Simulation summary

OsCa3KO6 [R-3c]; DFT (r2SCAN); maximum atomic magnetic moment μ_max: 1.34 Bohr magnetons; μ0M: 0.00 T; magnetic energy difference ΔE = E_other − EFM (lowest-energy other order): -27 meV per magnetic atom
Na2CrSiSe4 [Pc]; DFT (PBE); magnetic moment per atom: 0.00 μB/atom